With DFT (PBEsol), we obtain for LiCu3Al4O8 in C2 (-1.5% biaxial strain in the (010) plane) a longest distance from Cu to its first shell of neighbours of 1.916 Å and a strain normal to the (010) plane of 1.787 %. Calculations on PdCuSn₈ in C222 (-2.4% uniaxial deformation along [100]) with DFT (PBE) yield a longest distance from Cu to its first shell of neighbours of 2.806 Å and a mean transverse strain of 1.016 %. With DFT (PBE), we obtain for Cu₆InBi in Pmm2 (-1.5% (001) biaxial strain) a longest distance from Cu to its first shell of neighbours of 3.356 Å and a strain normal to the (001) plane of 2.437 %. With DFT (PBE), we obtain for AgCuNiSn in Pmm2 a longest distance from Cu to its first shell of neighbours of 3.033 Å. With DFT (PBE), we obtain for TiCuAl₂ in Imm2 (+4.5% uniaxial deformation along [010]) a longest distance from Cu to its first shell of neighbours of 3.038 Å. With DFT (PBEsol), we obtain for AgCu₂Sn in Amm2 (-0.75% (100) biaxial strain) a longest distance from Cu to its first shell of neighbours of 3.007 Å. Calculations on AuCuIn₈ in C222 (-3% (001) biaxial strain) with DFT (PBEsol) yield a longest distance from Cu to its first shell of neighbours of 2.726 Å and a strain normal to the (001) plane of 3.106 %. With DFT (PBEsol), we obtain for CuSbS₂ in Pnma (-0.5% uniaxial deformation along [001]) a longest distance from Cu to its first shell of neighbours of 2.288 Å and a mean transverse strain of 0.165 %. Calculations on Ag₉CuIn₂Sn₄ in Cm (+2% uniaxial deformation along [100]) with DFT (PBEsol) yield a longest distance from Cu to its first shell of neighbours of 3.435 Å and a mean transverse strain of -0.663 %. Calculations on ScCu₃In₂O₆ in C2/m (-1.5% uniaxial deformation along [100]) with DFT (PBE) yield a longest distance from Cu to its first shell of neighbours of 1.844 Å and a mean transverse strain of 0.638 %. With DFT (PBE), we obtain for Cu₃Sn in Pmmn (remark: doubtful) a longest distance from Cu to its first shell of neighbours of 3.023 Å. With DFT (PBEsol), we obtain for CuPd5P2As2 in Fmm2 (-1.2% biaxial strain in the (010) plane) a longest distance from Cu to its first shell of neighbours of 2.836 Å and a strain normal to the (010) plane of 1.397 %. Calculations on CuMn₂BiSe₄ in Cm (-2% uniaxial deformation along [010]) with DFT (PBEsol) yield a longest distance from Cu to its first shell of neighbours of 2.427 Å and a mean transverse strain of 0.697 %. Calculations on Cu2FeSiTe4 in Fmm2 (-0.8% biaxial strain in the (001) plane) with DFT (PBEsol) yield a longest distance from Cu to its first shell of neighbours of 2.526 Å and a strain normal to the (001) plane of 0.965 %. With DFT (PBE), we obtain for ordered Cu₃Sn₀.₅Ge₀.₅ in Pmm2 a longest distance from Cu to its first shell of neighbours of 2.925 Å. With DFT (PBEsol), we obtain for CuAl₃ in C2/m (+2.4% uniaxial deformation along [100]) a longest distance from Cu to its first shell of neighbours of 2.871 Å and a mean transverse strain of -0.953 %. With rev-vdW-DF2, we obtain for Cu2WS2Se2 in P2 (+1.5% uniaxial strain along [010]) a longest distance from Cu to its first shell of neighbours of 2.794 Å. Calculations on AuCuAl₄ in Cccm (-2.4% uniaxial deformation along [100]) with DFT (PBEsol) yield a longest distance from Cu to its first shell of neighbours of 2.654 Å and a mean transverse strain of 0.579 %. With DFT (PBEsol), we obtain for Cu₂CoSnS₄ in Fmm2 (+2% (001) biaxial strain) a longest distance from Cu to its first shell of neighbours of 2.276 Å and a strain normal to the (001) plane of -2.719 %. Calculations on Cu₃AsS₄ in Pmn2₁ (+0.75% (001) biaxial strain) with DFT (PBEsol) yield a longest distance from Cu to its first shell of neighbours of 2.289 Å and a strain normal to the (001) plane of -0.439 %. With DFT (PBE), we obtain for Cu₂H₂OS in Pm (-0.8% (001) biaxial strain) a longest distance from Cu to its first shell of neighbours of 2.327 Å and a strain normal to the (001) plane of 1.266 %. Calculations on Cu₄CoNiSn₂ in Amm2 with DFT (PBE) yield a longest distance from Cu to its first shell of neighbours of 2.875 Å. With DFT (r2SCAN), we obtain for Cu₅NiSn₂ in Amm2 (-1% (010) biaxial strain) a longest distance from Cu to its first shell of neighbours of 2.936 Å and a strain normal to the (010) plane of 1.458 %. With DFT (PBEsol), we obtain for stranskiite (CuZn₂As₂O₈) a longest distance from Cu to its first shell of neighbours of 1.983 Å. With DFT (r2SCAN), we obtain for Cu₆ZnBi in Pmm2 (+1% (010) biaxial strain) a longest distance from Cu to its first shell of neighbours of 3.164 Å and a strain normal to the (010) plane of -1.604 %. Calculations on LuCu₆Al₆ in Immm (-1.6% (001) biaxial strain) with DFT (PBE) yield a longest distance from Cu to its first shell of neighbours of 2.683 Å and a strain normal to the (001) plane of 0.981 %. With DFT (PBE), we obtain for Sr₂CuO₃ in Immm (-0.8% (001) biaxial strain) a longest distance from Cu to its first shell of neighbours of 1.975 Å and a strain normal to the (001) plane of 0.531 %. With DFT (PBEsol), we obtain for Ni4AuCuSn2 in Amm2 a longest distance from Cu to its first shell of neighbours of 2.817 Å. With DFT (PBEsol), we obtain for Mn2Cu3 in C2/m (+1% biaxial strain in the (001) plane) a longest distance from Cu to its first shell of neighbours of 2.663 Å and a strain normal to the (001) plane of -1.147 %. With DFT (PBEsol), we obtain for In₂CuSn in C2/m (at 0.5 GPa) a longest distance from Cu to its first shell of neighbours of 2.699 Å and a change in volume of -0.809 %. With DFT (r2SCAN), we obtain for RuCuAl2 in Cmme (+2.4% uniaxial strain along [100]) a longest distance from Cu to its first shell of neighbours of 2.883 Å and a mean transverse strain of -0.508 %. With DFT (PBEsol), we obtain for CuAuBrI in Pmm2 (at 3 GPa) a longest distance from Cu to its first shell of neighbours of 2.513 Å and a change in volume of -5.384 %.